Calculated properties

| Formula | Space group | System | Functional | Remark | Result |
|---|---|---|---|---|---|
| AlN(0001), with three F for every four top Al atoms | - | etch step *AlF + HF(g) → *AlF-F + H (on 1 N) (HF splitting its H-F bond), at a site with one N that starts bonded to Al at 1.91, Al at 1.91, Al at 1.91 and Al at 1.91 Å, 1.00 nm² cell | r2SCAN+rVV10 | one edge is a state of the slab's back; the polar slab has an unscreened field | slab valence band maximum (VBM) including surface states, relative to vacuum, before reaction -8.38 eV; energy of the lowest unoccupied state of the initial slab, referenced to vacuum -4.91 eV |
| gas-phase dissociative electron attachment e⁻ + Mo(EtCp)(NO) → Mo(NO) + EtCp⁻ | - | - | PBE0-D3(BJ)//ωB97X-D3(BJ) | not checked against measurements; a ground state's spin is unsure | thermodynamic threshold energy at 0 K 1.90 eV |
| bare Mo(110) | - | reaction [CH3S]* + MoO2Cl2 → Cl* + [CH3S]MoO2Cl at a full inhibitor layer of methanethiol (bound by MeSH → CH3S* + ½ H2; 7.8 per nm²), less one molecule per cell,, 1.54 nm² cell | optB88-vdW//r2SCAN+rVV10 | not checked against measurements | overall energy change of reaction from isolated reactants to isolated products 0.54 eV |
| adsorbate-free (111) surface of CoSi₂ with Si/Co/Si as its top three atomic layers | - | Si atom (bonded to O and 3 C) of intact adsorbed SiMe3(OH), coverage 0.91 per nm² | r2SCAN+rVV10 | - | silicon–oxygen bond length 1.75 angstrom; d_min(Si–C) 1.84 angstrom; longest Si–C bond 1.85 angstrom; z − z(top heavy atom of the adsorbate-free surface) 3.3 angstrom |
| free-standing β-Ga₂O₃ (2̄01) slab (C2/m phase) with 6 cation layers | - | indexed on a 12.2 × 3.0 × 5.8 Å cell, 2×1 cell, with 4 H2O taken up on each face per 45 Å² cell | one-shot HSE06 on r2SCAN+rVV10 orbitals and geometries | not checked against measurements; some molecules are loosely bound and turn easily; sensitive to the arrangement of H; the k-mesh can miss a band edge | average bulk-based EA of the two surfaces 3.83 eV |
| gaseous PdO(OH)⁺ | - | triplet, cation of: hydroxooxopalladium | ωB97X-D3(BJ) | - | mode 1 harmonic frequency (6 modes sorted low to high) 114 1/cm; mode 2 harmonic frequency (6 modes sorted low to high) 147 1/cm; mode 3 harmonic frequency (6 modes sorted low to high) 326 1/cm; mode 4 harmonic frequency (6 modes sorted low to high) 568 1/cm; mode 5 harmonic frequency (6 modes sorted low to high) 642 1/cm; mode 6 harmonic frequency (6 modes sorted low to high) 3662 1/cm |
| hexagonal zirconium boride | P6/mmm | vacancy-assisted Al migration, on Zr's site, paired with a vacancy of Zr | optB86b-vdW on r2SCAN geometries | the same calculation in r2SCAN missed its lab check; may not be converged with the cell's size | activation energy of diffusion at a fixed vacancy concentration 4.87 eV |
| SiMe2(NMe2)2 adsorbed on bare Rh(111) | - | coverage 1.01 per nm², intact | r2SCAN+rVV10 | - | shortest adsorbate–surface N–Rh distance 2.23 angstrom; maximum adsorption-induced Si–N bond length change 0.078 angstrom; maximum adsorption-induced C–N bond length change 0.042 angstrom; maximum adsorption-induced Si–C bond length change -0.018 angstrom |
| monoclinic indium gallium zinc oxide | P2/m | interstitial Be atom (Beᵢ), with its cations ordered, in the lowest form on its migration path | DFT (r2SCAN) | a rival form or path lies close; not checked against measurements | algebraically smallest eigenvalue of Pij, the elastic dipole tensor, in the +2 charge state with EF at the valence-band edge (positive if the crystal expands) -2.0 eV; P2 (principal elastic dipole components ordered P1 ≤ P2 ≤ P3, positive = expansive), q = +2, EF = E_VBM 4.1 eV; P1 in the +2 charge state for EF = Ev (elastic dipole principal values ordered P1 ≥ P2 ≥ P3, positive for dilatation of the crystal) 24.1 eV |
| polar orthorhombic (Pca21) HfO₂ with La on 6.25% of the cation sites and Mo on 3.12% of the cation sites | - | stress-free, one quasi-random Hf29La2MoO64 cell, lowest unconstrained path found for polarization reversal in 32 formula units | HSE06 on r2SCAN+rVV10 geometries | - | calculated E_gap (at the transition state) 3.42 eV |
| (Cr_MoV_Te) pair in suspended monolayer 2H-MoTe₂ | - | - | rev-vdW-DF2 | not checked against measurements | pair binding energy (neutral pair from neutral constituents, positive if bound) 0.06 eV |
| NH* on Ni(111) | - | 0.85 nm² cell | optB88-vdW//rev-vdW-DF2 | not checked against measurements; the surface itself rearranges; at best metastable in rev-vdW-DF2 | mean reaction energy per adsorbate for forming the adlayer from NH₃(g) and H₂(g), at 15.3 nm⁻² 0.80 eV |
| Au2HfAl | Fm-3m | r2SCAN structure | DFT (r2SCAN) | the lattice has imaginary phonons at 295 K in one or more functionals | ⟨vF⟩ 9.60 ×10⁵ m/s |
| amorphous In-Ga oxide (In:Ga = 1:2) | - | Ga atom (neighbours O at 1.80, 1.86 and 1.89 Å; nearest metal Ga at 2.92 Å; 1.84 Å from the defect) with the most spin in its sphere at an O vacancy (charge +1; the missing O was bonded to 1 In and 3 Ga; nearest metals Ga at 1.8 Å, Ga at 1.8 Å, Ga at 2.3 Å, In at 2.8 Å and Ga at 3.1 Å) | HSE06 on r2SCAN geometries | not checked against measurements; a learned potential made the glass; this method's Ga and In couplings were 30 to 70% too small in two measured radicals; the isotropic part lacks core polarization; this form is never the stable one in HSE06 | a_iso for ⁶⁹Ga 2160 MHz; gallium-69 principal hyperfine value of least magnitude 2084 MHz; principal ⁶⁹Ga hyperfine coupling constant of intermediate magnitude 2086 MHz; principal value of A(⁶⁹Ga) with the largest magnitude 2308 MHz |
| tetragonal AuPb₃ | I4̄2m | r2SCAN structure | r2SCAN + Boltzmann transport with a constant mean free path | this method missed its lab check; the bands' parts of the mean Hall coefficient nearly cancel, so unequal scattering could change even its sign | apparent carrier density 1/(e·abs(⟨RH⟩)) at 295 K 10.9 ×10²² cm⁻³; Hall mobility per nm of mean free path at 295 K 0.277 cm² V⁻¹ s⁻¹ |
| amorphous Si3N4 with 4.3 NH2 and 4.3 NH per nm² | - | reaction [C5H7O2]* + HfI4 → I* + [C5H7O2]HfI3 at a full inhibitor layer of acetylacetone (enol) (bound by Hacac + NH2* → C5H7O2* + NH3; 3.4 per nm²), less one molecule per cell,, 1.16 nm² cell | HSE06-D3(BJ)//r2SCAN+rVV10 | not checked against measurements; its edge-sharing tetrahedra may be unusually reactive; one patch of a glass that a learned potential made; the slab has a lower form | apparent barrier (transition state vs. separated reactants) 0.28 eV; surface reaction barrier starting from the adsorbed state 2.06 eV; E(adsorbed products) − E(separated reactants) -1.52 eV; overall energy change of reaction from isolated reactants to isolated products -0.51 eV |
| antipolar o-Hf₀.₅Zr₀.₅O₂ (Pbca) with Ge substituted at 6.25% of the cation sites | - | clamped to the polar phase's (111) plane at +1% biaxial strain, in its own lowest orientation, one quasi-random Hf15Zr15Ge2O64 cell | DFT (LDA) | not checked against measurements | shortest axis of the pseudocubic unit cell 4.980 angstrom; middle pseudocubic lattice parameter 5.029 angstrom; pseudocubic long-axis length 5.196 angstrom |
| gallium mononitride | P6₃mc | ordered alloy formed by replacing 1 out of every 8 Ga atoms with Be, wurtzite structure, neutral Ga7BeN8 cell of symmetry P3m1, in tension along [0001], other stresses relaxed | DFT-PBEsol | not checked against measurements; earlier instabilities weren't tested | ideal strength in tension (first peak of the true stress vs. strain curve) 27.7 GPa; engineering tensile strain at peak stress 10.3 %; solute-induced relative change in the host's ideal strength in tension -17.5 % |
| clean (100) surface of TiN | - | reaction MoOF4 → MoOF4* (between the inhibitors) at a full inhibitor layer of butanethiol (bound by BuSH → C4H9S* + ½ H2; 5.6 per nm²), less one molecule per cell,, 1.78 nm² cell, gas at 10 Pa | transition-state theory on r2SCAN+rVV10 | not checked against measurements; from a constrained structure, not a true saddle; the adsorbed precursor is ionized, so this holds only at about one per cell; the reference layer relaxed to a lower form; the top may be a constrained point on the way into the layer; with estimated vibrations | log₁₀ of the Arrhenius prefactor for the surface reaction starting from the adsorbed state, in s⁻¹, at 400 °C 12.2; log10 of the surface reaction rate constant relative to the adsorbed state, k in s⁻¹, T = 400 °C 8.8 |
| initially bare Si0.5Ge0.5(100), with buckled dimers (p(2×2)), after adsorbing 8.2 F per nm² | - | 1.23 nm² cell | r2SCAN+rVV10 | a rebuilt layer, which a real surface needn't reach; one random arrangement of the alloy | number of broken back bonds per cell 12 |
| electron-impact cracking of SeH(NH₂) gas to SeH⁺ + NH₂ + 2e⁻ | - | - | r2SCAN-D4//ωB97X-D3(BJ) | not checked against measurements | thermodynamic threshold energy at 0 K 12.02 eV |
| MoI₄* + H* → MoI₃* + HI* on Si-terminated Mo₃Si(110) | - | - | harmonic transition-state theory on r2SCAN+rVV10//rev-vdW-DF2 | the same calculation in rev-vdW-DF2 missed its lab check on barriers; the barrier may be too low, as DFT didn't follow the whole path | 200 °C forward rate constant per site at unit coverages, log10(k/s⁻¹) -2.8; 300 °C forward rate constant per site at unit coverages, log10(k/s⁻¹) 0.3; 400 °C forward rate constant per site at unit coverages, log10(k/s⁻¹) 2.5; log₁₀(k_−1/s⁻¹), reverse step, per site with θ = 1 for each reacting adsorbate, T = 300 °C 0.3 |
| ion-pair production in the gas phase (e + ZrO(OH) → ZrO⁺ + OH⁻ + e) | - | - | ωB97M-V//ωB97X-D3(BJ) | not checked against measurements | thermodynamic threshold energy at 0 K 10.08 eV |
| tetragonal titanium monoaluminide | P4/mmm | V_Ti–P complex, P next to 7 Ti and 5 Al, one Al atom moved from its own site to a site of Ti, including the vacancy's formation, P taken from PH3 with release of H2, removed Ti referred to the pure element | r2SCAN+rVV10 on rescaled r2SCAN geometries | not checked against measurements; run without spin, though r2SCAN would give the crystal moments | E_sol (no ZPE) -0.56 eV; E_sol incl. r2SCAN ZPE -0.76 eV |